Simulation summary

Crystal & Symmetry & Case & Functional & Surface energy σ [J m-2] \\
\hline
(100)-oriented CeAu₂In surface & Fm3̄m & - & PBEsol & 1.35 \\
(001)-oriented ordered Ga₂TeSe₃.₈₇₅S₀.₁₂₅ surface & Cm & - & r2SCAN & 0.23 \\
La4Ge5Si2 & P2/m & (210) surface & r2SCAN & 0.75 \\
pyroxmangite (manganese(II) metasilicate) & - & (011̄) facet & r2SCAN+U & 0.73 \\
(310)-oriented Bi₂MgS₄ surface & Fd3̄m & - & r2SCAN+rVV10 & 0.52 \\
(110)-oriented TlSb₁₅Br₄₈ surface & Cm & - & r2SCAN+rVV10 & 0.16 \\
(311̄)-oriented TmSb₁₅Br₄₈ surface & Cm & - & r2SCAN+rVV10 & 0.17 \\
Cd3In2Se6 & R3 & (02-21) surface & r2SCAN+rVV10 & 0.54 \\